First-principles data

Formula & Space group & Case & Method & Computed minimum direct band gap [eV] \\
\hline
KTiS$_{2}$(11$\bar{2}$0) & #160 & 7.1 Å slab & HSE & 1.044 \\
Ga$_{2}$AlB$_{2}$As$_{5}$(11$\bar{2}$0) & #160 & 3.7 Å slab & HSE & 2.202 \\